## CsBa3SnBi (No. 160)
r²SCAN results
crystal density: 4.59 g/cm3
energy above the lowest-energy combination of other phases: 96 meV atom⁻¹
cohesive energy of the solid: 2.81 eV/atom

## defect chalcopyrite HgIn2Te4 (No. 82)
r2SCAN+rVV10 results
crystal density: 6.35 g/cm3
energy above the lowest-energy combination of other phases: -23 meV atom⁻¹
cohesive energy of the solid: 2.67 eV/atom
observed: density 6.3 g/cm³ (defect chalcopyrite, structure assignment uncertain)

## LiCaAlN2 (No. 14)
r2SCAN+rVV10 results
crystal density: 3.00 g/cm3
cohesive energy of the solid: 4.71 eV/atom

## Pr3NbSb5 (No. 193)
r2SCAN+rVV10 results
crystal density: 7.67 g/cm3
energy above the lowest-energy combination of other phases: 91 meV atom⁻¹
density of states at the Fermi level: 0.51 per eV per atom